amorphous phase of In-Ga-Zn-O with 5:1:3 cation stoichiometry, O atom (bonded to 3 In and 1 Zn at 1.97 to 2.52 Å), undefected host, quenched structure no. 1 | r²SCAN with semicore states (remark: such values missed their lab check; a learned potential made the glass) | quadrupole coupling C_Q of ¹⁷O 3.96 MHz
amorphous In-Ga-Zn oxide (In:Ga:Zn = 3:1:2), O atom (bonded to 3 In and 1 Ga; 2.54 Å from the defect) at an O vacancy holding two H (charge 0; as two H on metals; the missing O was bonded to 4 In; nearest metals In at 1.9 Å, In at 2.2 Å, In at 2.4 Å, In at 2.4 Å and Ga at 3.4 Å) | HSE06 on r²SCAN geometries (remark: such values missed their lab check; a learned potential made the glass) | quadrupole coupling C_Q of ¹⁷O -2.65 MHz